First-principles data

compound, space group, functional, atomic volume [Å^3/atom]
PdCsF6, R-3, DFT-r2SCAN, 17.0
Sr2SO4F2, C2, DFT-r2SCAN, 14.8